Simulation summary

Hf4NbC4N [C2/m]
functional: r2SCAN meta-GGA
formation energy: -1.21 eV/atom

Y4MnS7 [Cm]
functional: r2SCAN+rVV10
formation energy: -2.18 eV/atom

WC-type ZrSe
functional: r2SCAN meta-GGA
formation energy: -1.55 eV/atom

ScMg2Rh3 [P-3m1]
functional: r2SCAN meta-GGA
formation energy: -0.73 eV/atom